monoclinic SnBaP2S6 [Pc, monoclinic] by r2SCAN+rVV10 => calculated Eg 2.54 eV
rhombohedral BNH2 [R3m, rhombohedral] by r2SCAN+rVV10 => magnetic moment per atom 0.00 μB/atom
ScSbO3 [R-3] by r2SCAN+D4 => ΔEf -2.63 eV per atom
LiZnGa [P3m1], wavelength: 300, thickness: 10 by PBEsol => minimum plasma energy over polarizations 5.80 eV, second-largest principal plasma energy ħω_p as a fraction of the largest 1, power reflection coefficient at 300 nm 80 %, −ε1/ε2 at 300 nm 2.24, CIE L* 91, CIELAB red–green component 0.00
orthorhombic VHgNaO4 [Cmcm, orthorhombic] by r2SCAN+rVV10 => energy relative to competing phases 6 meV per atom
rhombohedral silver(I) hexafluoroantimonate [R-3, rhombohedral] by r2SCAN => ΔEf -2.22 eV per atom
trigonal Nb2AlLaO8 [P-3m1, trigonal] by r2SCAN => volume 15.0 Å3/atom
ilmenite-type sodium manganese trichloride by r2SCAN+U+rVV10 => calculated minimum direct band gap 4.52 eV
monoclinic aluminium orthovanadate [P2/c, monoclinic] by the Bethe-Salpeter equation (on r2SCAN's bands) => lowest singlet exciton binding energy from the Bethe–Salpeter equation 0.426 eV, splitting between the lowest singlet and the lowest bright exciton 0.000 meV, total oscillator strength density of the lowest-lying bright exciton 1.65 per nm³, E(S1) − E(T1) 172.6 meV
trigonal AlGaN2 [P3m1, trigonal] by r2SCAN => average electron effective mass 0.25 mₑ
ZrNCl [P4/nmm] by r2SCAN => density 4.38 g/cc, energy relative to competing phases 201 meV per atom, cohesive energy 5.85 eV per atom
hexagonal dilithium peroxide [P-62m, hexagonal], gap: G0W0 by the Bethe-Salpeter equation (on r2SCAN's bands) => lowest singlet exciton binding energy from the Bethe–Salpeter equation 2.693 eV, energy of the first non-dark singlet exciton relative to the lowest singlet 0.000 meV, E(S1) − E(T1) 1124.0 meV
Na2TiN2 [Ibam] by r2SCAN => calculated minimum direct band gap 2.31 eV
tetragonal PbBI5 [I-4, tetragonal] by r2SCAN+rVV10 => ΔEf -0.26 eV per atom
hexagonal Zn3Mg2Li [P6_3/mmc, hexagonal] by r2SCAN => density 4.29 g/cc, energy relative to competing phases 13 meV per atom, cohesive energy 1.73 eV per atom, density of states at the Fermi energy 0.31 per eV per atom [observed: Zn3Mg2Li (MgNi2-type superstructure, P63/mmc): density 4.03 g/cm³]
monoclinic Nb2Rb2OSe5 [P2_1, monoclinic] by r2SCAN+rVV10 => volume 29.4 Å3/atom
CuSeCN [P63mc] by r2SCAN => static εr 5.4
Y2O2(C4O4) [C2/m] by r2SCAN+rVV10 => ΔEf -1.90 eV per atom
orthorhombic In2AsSeBr [Pmn2_1, orthorhombic] by a calculation of effective masses (r2SCAN on HSE06's structure, without spin-orbit coupling) (remark: or more) => hole effective mass in the heaviest direction 50 mₑ
monoclinic CuLu2LiSe4 [P2_1/m, monoclinic] by r2SCAN+D4 => electron effective mass for density of states calculations 1.74 mₑ, minimum CB to CB+1 separation ΔE_min around the CBM 0.07 eV, electron effective mass in the lightest direction 0.26 mₑ, electron effective mass in the heaviest direction 5.07 mₑ, splitting between the lowest and next conduction bands at the conduction band minimum 0.31 eV, hole DOS mass 1.09 mₑ
orthorhombic TiGeTe4 [Cmc2_1, orthorhombic] by r2SCAN+rVV10 => hole effective mass in the heaviest direction 0.84 mₑ, energy separation to the next band at the valence band maximum 0.17 eV, minimum CB to CB+1 separation ΔE_min around the CBM 0.00 eV, smallest energy separation to the next band among states near the valence band maximum 0.08 eV, energy separation between the CBM and the opposite-spin conduction band edge 0.00 eV, abs(Ev↑ − Ev↓) 0.00 eV
RbLi2P [Pmmn] by r2SCAN => magnetic moment per atom 0.00 μB/atom
cubic HgNiSr4 [F-43m, cubic] by r2SCAN => magnetic moment per atom 0.09 μB/atom
rhombohedral Ga3Pd5Mg2 [R-3m, rhombohedral], wavelength: 633, thickness: 10 by PBEsol, from the optical spectrum => ħω_p (Drude) 7.02 eV
tetragonal CuLa2 [I4/mmm, tetragonal] by r2SCAN => density 6.34 g/cc, cohesive energy 3.98 eV per atom, density of states at the Fermi energy 1.043 per eV per atom
tetragonal LaPb2NaSe4 [I4/mmm, tetragonal] by HSE06 => magnetic moment per atom 0.00 μB/atom
hexagonal TcSi [P-6m2, hexagonal] by PBEsol => magnetic moment per atom 0.00 μB/atom
orthorhombic TlPSe2S [Cmmm, orthorhombic] by HSE06 => calculated Eg 1.58 eV
SrPbTi2O6 [Pmc21] by r2SCAN => magnetic moment per atom 0.00 μB/atom
tetragonal PtK2H4 [I4/mmm, tetragonal], NM calculation by r2SCAN+rVV10 => volume 17.6 Å3/atom
Pt2ZrSe6 [P-3m1] by r2SCAN+rVV10 => density 7.78 g/cc, energy relative to competing phases 2 meV per atom, cohesive energy 4.64 eV per atom, density of states at the Fermi energy 0.11 per eV per atom
Y2Ru2Ge [Immm] by r2SCAN => spectrally averaged (700–1350 nm) volume-normalised absorption of a small nanosphere in water 5.5 μm² per μm³, spectrally averaged (400–700 nm) volume-normalised absorption of a small nanosphere in water 13.9 μm² per μm³